Calculated properties

Zr5Ga3 (P63/mcm), Hf substituting for Zr (8-fold site), 1 in 20; r2SCAN-L; density of states within about 0.4 eV of the Fermi level 0.920 states/eV per atom
RbIn4I5, (100) film, about 11 Å thick ({310} on the underlying cubic axes), with Au for the outermost In; HSEsol; electron affinity 3.12 eV
Ti4Nb3 (No. 139); r2SCAN+D3(BJ); density of states within about 0.2 eV of the Fermi level 1.689 states/eV per atom
Pt2SSe3 (Pm), sheet, 1 layer; r2SCAN+D3(BJ); cleavage energy 0.43 J/m²